Simulation summary

formula & symmetry & method & unit-cell parameter a [Å] & length of lattice vector b [Å] & unit-cell parameter c [Å] & volumetric mass density [g cm⁻³] & nearest-neighbor distance averaged over all atoms [Å] & cell angle beta (conventional cell) [degrees] \\
\hline
SnGeSeTe & Pm & rev-vdW-DF2 & 4.600 & 4.171 & 11.61 & 5.934 & 2.734 & 90.57 \\